Formula; Symmetry; Case; Theory; Combined contribution of all gold atoms to the net spin magnetisation [electrons]; Combined contribution of all oxygen atoms to the net spin magnetisation [electrons]; Combined contribution of all zirconium atoms to the net spin magnetisation [electrons]
monoclinic ZrO2; P21/c; Au on the Zr site (Au_Zr), q = -2, S = 1/2, approximately C1 symmetry; DD-PBE0 on HSE06 geometries; 0.54; 0.43; 0.03